{"compound": "Mg2HfGeO6", "space_group": "R3", "system": "R3 order with 54% unlike pairs", "method": "AM05", "remark": "doubtful: it includes the strain energy of another functional's geometry", "energy relative to the R3 ordering with 46% unlike pairs [meV per atom]": 20.57}
{"compound": "rhombohedral SnSi3O6", "space_group": "R3, rhombohedral", "system": "R3 chemical order, 54% hetero-pairs", "method": "r2SCAN+rVV10", "energy relative to the R3 ordering with 46% unlike pairs [meV per atom]": -501.4}